{"formula": "monoclinic HfO2", "sg": "P2_1/c, no. 14", "case": "complex of an Y-for-Hf substitution and a Sc-for-Hf substitution (YHf–ScHf), charge -1, spin 1/2, about C1 symmetry, nucleus: Hf with 7 O at 2.02 to 2.21 Å, 2.17 Å from the atom with the most spin", "xc": "DD-PBE0 on HSE06 geometries", "remark": "this charge is never the stable one; the isotropic part lacks core polarization", "isotropic component of the ¹⁷⁷Hf hyperfine tensor [MHz]": -17.2, "¹⁷⁷Hf dipolar HFC A_dip (A∥ = A_iso + 2A_dip) [MHz]": -0.71}